Simulation summary

Calculations on a neutral C vacancy in Si3C in P-4m2 (32-atom cell) with GGA-PBE yield an average outward relaxation of the first-neighbor shell around the defect of -0.071 Å and a largest displacement of a host atom of 0.329 Å.